First-principles data

We ran RPBE on r2SCAN geometries on the I1 stacking fault on (0001) in Zr (P63/mmc) (under 3% compressive strain along the plane's normal, counting the work against that constant stress) (remark: not checked against measurements) and found that its fault energy is 164 mJ/m².
We ran PBEsol on r2SCAN geometries on the coherent twin boundary with (111) as the twin plane in cubic As1 Ga1 (F4̄3m, #216) (rotational twin, free-electron concentration 2×10²⁰ cm⁻³) (remark: not checked against measurements) and found that its fault energy is 23.5 mJ/m².
We ran HSE06 on r2SCAN geometries on the (6,2) 2SSF on (0001) in hexagonal C1 Si1 (P6₃mc, #186) (p-type 4H, Zhdanov symbol counted toward the Si-face, p = 10×10²⁰ cm⁻³ free carriers) (remark: not checked against measurements) and found that its fault energy is 16.8 mJ/m².
When the (111) intrinsic stacking fault in cubic Al (Fm3̄m, #225) is calculated with LDA on r2SCAN geometries, the fault energy is 135 mJ/m².
When the (111) intrinsic stacking fault in cubic Al1 Sb1 (F4̄3m, #216) (in-plane biaxial strain of −2% (negative = compressive)) is calculated with PBEsol on r2SCAN geometries (remark: not checked against measurements), the fault energy is 12.6 mJ/m².
When the (110) antiphase boundary in cubic S1 Zn1 (F4̄3m, #216) (with an in-plane translation away from the ideal structure) is calculated with PBEsol on r2SCAN geometries (remark: not checked against measurements), the fault energy is 2320 mJ/m².
When the inclusion of four cubically stacked layers on (0001) in GaN (P63mc) (both faces together) is calculated with HSE06 on r2SCAN geometries (remark: not checked against measurements), the fault energy is 144 mJ/m².
When the intrinsic stacking fault on (111) in Ge (Fd-3m) (in a short supercell) is calculated with PBEsol on r2SCAN geometries (remark: the same calculation in r2SCAN missed its lab check on alloys), the fault energy is 70.7 mJ/m².
When the (112) antiphase boundary in cubic B1 P1 (F4̄3m, #216) (average of two inequivalent boundaries) is calculated with PBEsol on r2SCAN geometries (remark: not checked against measurements), the fault energy is 968 mJ/m².
When the (111) ESF in cubic Be1 Te1 (F4̄3m, #216) is calculated with LDA on r2SCAN geometries (remark: not checked against measurements), the fault energy is 11.0 mJ/m².
When the stacking fault on (0001) in TaSi2 (P6222) (with a shift of 1/6[2-1-10]) is calculated with r²SCAN (remark: this method missed its lab check), the fault energy is 368 mJ/m².
When the (111) intrinsic stacking fault in cubic Be1 Se1 (F4̄3m, #216) is calculated with r2SCAN with an RPA correction, the fault energy is 39.9 mJ/m².